According to LDA, a neutral Li interstitial in Sn2GeSiO8 in C2 (24-atom cell, from the pure elements) (remark: doubtful: it includes the strain energy of another functional's geometry) has an E_form of -2.4 eV.